Simulation summary

In in place of one Ti atom 4.2 Å below the Si-terminated C49-TiSi2(021) surface, axes a < c < b / BEEF-vdW on rescaled rev-vdW-DF2 geometries (remark: the same calculation in rev-vdW-DF2 missed its lab check on pure metals; the real surface would probably be partly covered by its own adatoms) / substitution energy (In taken from gaseous InH3 minus 3/2 H2, Ti returned to solid Ti) 3.34 eV
Sn substituted at the Ru position in non-crystalline Ru50Zr50, mean over sites / RPBE on r2SCAN geometries (remark: not checked against measurements; a learned potential made the glass) / substitution energy (against bulk Sn and bulk Ru) -0.08 eV
Ru_Al defect in the topmost plane of the Al-terminated (100) surface of NiAl / r2SCAN+rVV10 on rescaled rev-vdW-DF2 geometries (remark: the same calculation in rev-vdW-DF2 missed its lab check on pure metals; the clean slab may be magnetic) / substitution energy (Ru taken from solid Ru, Al returned to solid Al) 1.02 eV
substitutional Sn at a lattice site 1.7 Å below the ferromagnetic Ni(100) surface / RPBE on rescaled rev-vdW-DF2 geometries (remark: the same calculation in rev-vdW-DF2 missed its lab check on pure metals) / substitution energy (Sn taken from solid α-Sn, Ni returned to ferromagnetic solid Ni) 0.05 eV / segregation energy (from the like site 5.2 Å deep, negative if this site is favored) 0.10 eV
Pt on W's site in amorphous W64B20N16, mean over sites / RPBE on r2SCAN geometries (remark: not checked against measurements; a learned potential made the glass) / substitution energy (against bulk Pt and bulk W) 0.20 eV
zirconium replacing one silicon atom in the topmost atomic plane of the cobalt/silicon-terminated (110) surface of CoSi2 / BEEF-vdW on rescaled rev-vdW-DF2 geometries (remark: the same calculation in rev-vdW-DF2 missed its lab check on pure metals) / substitution energy (Zr taken from solid Zr, Si returned to solid Si) -0.26 eV / segregation energy (from the like site 3.8 Å deep, negative if this site is favored) -0.71 eV
Pd in place of one Ti atom 3.1 Å below the Si/Ti-terminated TiSi(210) surface, axes b < c < a / r2SCAN+rVV10 on rescaled rev-vdW-DF2 geometries (remark: the same calculation in rev-vdW-DF2 missed its lab check on pure metals) / substitution energy (Pd taken from solid Pd, Ti returned to solid Ti) 1.79 eV / segregation energy (from the like site 5.1 Å deep, negative if this site is favored) -0.14 eV
V substituted at the Cu position in non-crystalline Cu50Ta50, mean over sites / DFT-r2SCAN (remark: not checked against measurements; a learned potential made the glass; only 2 sites gave a value) / substitution energy (against bulk V and bulk Cu) 0.18 eV
La substituted at the Ta position in non-crystalline Cu50Ta50, mean over sites / RPBE on r2SCAN geometries (remark: not checked against measurements; a learned potential made the glass; only 2 sites gave a value) / substitution energy (against bulk La and bulk Ta) 1.68 eV
P substituted at the Ru position in non-crystalline Ru50Ta50, mean over sites / DFT-r2SCAN (remark: not checked against measurements; a learned potential made the glass; only 2 sites gave a value) / substitution energy (against bulk P and bulk Ru) -1.10 eV
substitutional Pd at the Al site 2.1 Å below the Al/Co-terminated CoAl(110) surface / RPBE on rescaled rev-vdW-DF2 geometries (remark: the same calculation in rev-vdW-DF2 missed its lab check on pure metals; magnetic, but relaxed without spin) / substitution energy (Pd taken from solid Pd, Al returned to solid Al) 1.93 eV / segregation energy (from the like site 4.1 Å deep, negative if this site is favored) -0.10 eV
one iridium atom incorporated on the tantalum sublattice of TaSi2 at 3.3 Å below the silicon-terminated (10-12) face / rev-vdW-DF2 (remark: this method missed its lab check on pure metals) / substitution energy (Ir taken from solid Ir, Ta returned to solid Ta) 0.74 eV / segregation energy (from the like site 4.2 Å deep, negative if this site is favored) -0.37 eV
Nb in place of one Ir atom 3.5 Å below the Si-terminated IrSi(011) surface, axes b < a < c / RPBE on rescaled rev-vdW-DF2 geometries (remark: the same calculation in rev-vdW-DF2 missed its lab check on pure metals) / substitution energy (Nb taken from solid Nb, Ir returned to solid Ir) 0.73 eV
one hydrogen atom incorporated on the platinum sublattice of PtSi at 4.0 Å below the silicon-terminated (011) face, axes b < a < c, H sits at the side of the vacancy, whose formation is included / r2SCAN+rVV10 on rescaled rev-vdW-DF2 geometries (remark: the same calculation in rev-vdW-DF2 missed its lab check on pure metals) / substitution energy (H taken from gaseous ½ H2, Pt returned to solid Pt) 2.37 eV
one Ta atom replacing an N atom in the topmost plane of the TiN(100) surface, Ta relaxes off the site / RPBE on rescaled rev-vdW-DF2 geometries (remark: the same calculation in rev-vdW-DF2 missed its lab check on pure metals) / substitution energy (Ta taken from solid Ta, N returned to gaseous NH3 minus 3/2 H2) 5.16 eV / segregation energy (from the like site 4.3 Å deep, negative if this site is favored) -5.29 eV
single Ir_Si defect 4.4 Å beneath the Si-terminated t-WSi2(112) surface / rev-vdW-DF2 (remark: this method missed its lab check on pure metals) / substitution energy (Ir taken from solid Ir, Si returned to solid Si) 2.29 eV
substitutional Sb at a site 0.7 Å below the Mo(111) surface, Sb relaxes off the site / r2SCAN+rVV10 on rescaled rev-vdW-DF2 geometries (remark: the same calculation in rev-vdW-DF2 missed its lab check on pure metals) / substitution energy (Sb taken from gaseous SbH3 minus 3/2 H2, Mo returned to solid Mo) -2.22 eV / segregation energy (from the like site 5.2 Å deep, negative if this site is favored) -1.90 eV
substitutional Hf at the Ni site 0.1 Å below the Ni/Si-terminated NiSi(010) surface, axes b < a < c, Hf relaxes off the site / BEEF-vdW on rescaled rev-vdW-DF2 geometries (remark: the same calculation in rev-vdW-DF2 missed its lab check on pure metals; metastable, as a structure with a displaced host atom lies lower) / substitution energy (Hf taken from solid Hf, Ni returned to ferromagnetic solid Ni) 0.25 eV / segregation energy (from the like site 5.0 Å deep, negative if this site is favored) -1.82 eV
Mg_Mo in MoSi2(110) (tetragonal, Mo/Si termination, site depth 0.1 Å) / RPBE on rescaled rev-vdW-DF2 geometries (remark: the same calculation in rev-vdW-DF2 missed its lab check on pure metals) / substitution energy (Mg taken from solid Mg, Mo returned to solid Mo) 0.77 eV / segregation energy (from the like site 4.6 Å deep, negative if this site is favored) -2.41 eV
P substituted at the Ta position in non-crystalline Ta50Si20N30, mean over sites / PBEsol on r2SCAN geometries (remark: not checked against measurements; a learned potential made the glass) / substitution energy (against bulk P and bulk Ta) 1.60 eV
single Mg-for-Si substitution in the surface plane of Ti5Si3(0001) with mixed Si/Ti termination, Mg relaxes off the site / BEEF-vdW on rescaled rev-vdW-DF2 geometries (remark: the same calculation in rev-vdW-DF2 missed its lab check on pure metals; not fully relaxed) / substitution energy (Mg taken from solid Mg, Si returned to solid Si) 1.79 eV
substitutional Pd at a site 4.7 Å below the Al(111) surface / RPBE on rescaled rev-vdW-DF2 geometries (remark: the same calculation in rev-vdW-DF2 missed its lab check on pure metals) / substitution energy (Pd taken from solid Pd, Al returned to solid Al) -1.45 eV
Re substituted at the Ni position in non-crystalline Ni50Ta50, mean over sites / RPBE on r2SCAN geometries (remark: not checked against measurements; a learned potential made the glass; only 2 sites gave a value) / substitution energy (against bulk Re and bulk Ni) 0.60 eV
Zr_Si defect in the topmost plane of the Si-terminated (110) surface of Mo3Si / BEEF-vdW on rescaled rev-vdW-DF2 geometries (remark: the same calculation in rev-vdW-DF2 missed its lab check on pure metals) / substitution energy (Zr taken from solid Zr, Si returned to solid Si) 1.36 eV / segregation energy (from the like site 3.2 Å deep, negative if this site is favored) -0.87 eV